Computed values

When dicarbonyl(methylcyclopentadienyl)(nitrosyl)molybdenum adsorbed on a full inhibitor layer of bis(dimethylamino)dimethylsilane (bound by SiMe2(NMe2)2 → SiC4H12N* + C2H6N*; 1.3 per nm²) on clean W(110) (1.48 nm² cell) is calculated with r2SCAN+rVV10, the shortest distance from the molecule's O to the surface's W is 2.11 Å, the shortest distance from the molecule's N to the surface's W is 2.14 Å, the z(Mo, precursor) − z(top heavy atom, undisturbed layer) is 0.4 Å and the Bader charge of the adsorbate is -1.25 e.